Computed values

HfZrO4 (Pc, #7), Mg_Hf–W_Hf center, ordered phase of the alloy, minimum-energy defect configuration at each q; r²SCAN (remark: not checked against measurements); (1−/2−) thermodynamic transition level above the valence band edge: 3.17 eV; rate of change with pressure of ET − EV for the (-1/-2) level: 15 meV/GPa; pressure coefficient of EC − ε(-1/-2): -2 meV/GPa
zinc-blende InSb, Co_i defect; DD-RSH-CAM (remark: an unsure finite-size correction; a lower state may be missing; spin-orbit coupling matters here, and is left out; not converged with the cell's size; less sure for a partly filled d or f shell; a charge may not be stable; this method missed its lab check); (2+/1+) thermodynamic transition level above the valence band edge: 0.27 eV; (2+/1+) thermodynamic transition level below the conduction band edge: 0.17 eV
O on Te's site beside O on Te's site in the same plane in free-standing monolayer 2H-MoTe2; dielectric-dependent range-separated hybrid r2SCAN (remark: such values missed their lab check); (0/1−) thermodynamic transition level above the valence band edge: 1.64 eV; (0/1−) thermodynamic transition level below the conduction band edge: 0.27 eV; position of the 0/-1 defect transition level relative to E_vac: -3.76 eV
θ-Al2O3, N_O defect, 3-fold Al-coordinated O site, mean distance 1.79 Å, total magnetic moment 1 μB for q = 0 and 0 μB for q = -1, metastable configuration for q = -1; DD-r2SCAN; (0/1−) thermodynamic transition level above the valence band edge: 4.59 eV; (0/1−) thermodynamic transition level below the conduction band edge: 4.06 eV
wurtzite GaN, O_N–Vac_Ga center, μ_tot(q = +1) = 1 μB, μ_tot(q = 0) = 2 μB; DD-r2SCAN (remark: the spin is unsure; may be a broken-symmetry spin state); (1+/0) thermodynamic transition level above the valence band edge: 1.16 eV; (1+/0) thermodynamic transition level below the conduction band edge: 2.53 eV
wurtzite AlN (P63mc), Os on Al's site, net spin 2 μB at charge -1 and 3 μB at charge -2; HISS (remark: this method missed its lab check); (1−/2−) thermodynamic transition level above the valence band edge: 5.08 eV; (1−/2−) thermodynamic transition level below the conduction band edge: 1.53 eV
diamond cubic Si, Se_Si–Sn_Si center, μ_tot(q = +2) = 0 μB, μ_tot(q = +1) = 1 μB; DD-r2SCAN; (2+/1+) thermodynamic transition level above the valence band edge: 0.53 eV; (2+/1+) thermodynamic transition level below the conduction band edge: 0.62 eV
zircon-type HfSiO4, Cd_Si defect; r2SCAN with HSE06 band edges (remark: may be too deep; the host's gap may be too narrow; the carriers probably lie mostly on the host's atoms); (2+/1+) thermodynamic transition level above the valence band edge: 0.86 eV; (2+/1+) thermodynamic transition level below the conduction band edge: 6.38 eV
single interstitial Sn atom in a-Zr2Al2O7, ground-state site in each structural model, averaged over models; r²SCAN (remark: not checked against measurements; a learned potential made the glass); (4+/2+) thermodynamic transition level above the valence band edge: 1.94 eV
MoS2 (2H, freestanding monolayer, 2% biaxial compression) with F in place of one S atom; r2SCAN+rVV10 (remark: such values missed their lab check); (1+/0) thermodynamic transition level above the valence band edge: 1.03 eV; (1+/0) thermodynamic transition level below the conduction band edge: 0.99 eV; position of the +1/0 defect transition level relative to E_vac: -5.07 eV; (0/1−) thermodynamic transition level above the valence band edge: 2.03 eV; (0/1−) thermodynamic transition level below the conduction band edge: -0.01 eV; position of the 0/-1 defect transition level relative to E_vac: -4.07 eV
3C-SiC (F-43m, #216), Cl_C defect, μ_tot(q = +2) = 1 μB, μ_tot(q = +1) = 0 μB; DD-r2SCAN; (2+/1+) thermodynamic transition level above the valence band edge: 1.99 eV; (2+/1+) thermodynamic transition level below the conduction band edge: 0.61 eV
zinc-blende GaAs (F-43m, #216), O_As defect, μ_tot(q = +1) = 0 μB, μ_tot(q = 0) = 1 μB; DD-r2SCAN (remark: one charge is never the lowest (negative U)); (1+/0) thermodynamic transition level above the valence band edge: 0.98 eV; (1+/0) thermodynamic transition level below the conduction band edge: 0.37 eV [measured: GaAs (F-43m): defect level below the conduction band 0.17 eV (for O, donor)]
cristobalite-like GeSe2 (I-42d, #122), Ta_i defect; r2SCAN+rVV10 with HSE06 band edges (remark: a lower state may be missing; spin-orbit coupling matters here, and is left out; less sure for a partly filled d or f shell; a charge may not be stable; an unsure finite-size correction); (3+/2+) thermodynamic transition level above the valence band edge: 0.16 eV; (3+/2+) thermodynamic transition level below the conduction band edge: 2.22 eV
substitutional defect Pb_Se in an unsupported 2H-MoSe2 sheet one monolayer thick; HSE06 (remark: the defect holds the carrier little better than the perfect sheet does; such values missed their lab check); (1−/2−) thermodynamic transition level above the valence band edge: 2.26 eV; (1−/2−) thermodynamic transition level below the conduction band edge: -0.28 eV; position of the -1/-2 defect transition level relative to E_vac: -3.46 eV
alpha-quartz SiO2 (P3221), N on O's site next to interstitial H, net spin 1 μB at charge +1 and 0 μB at charge 0; HISS (remark: this method missed its lab check); (1+/0) thermodynamic transition level above the valence band edge: 1.87 eV; (1+/0) thermodynamic transition level below the conduction band edge: 7.11 eV
CaF2 (Fm-3m), Se on F's site; r2SCAN with HSE06 band edges (remark: the host's gap may be too narrow; this method missed its lab check); (1+/0) thermodynamic transition level above the valence band edge: 4.05 eV; (1+/0) thermodynamic transition level below the conduction band edge: 5.40 eV; (0/1−) thermodynamic transition level above the valence band edge: 5.11 eV; (0/1−) thermodynamic transition level below the conduction band edge: 4.34 eV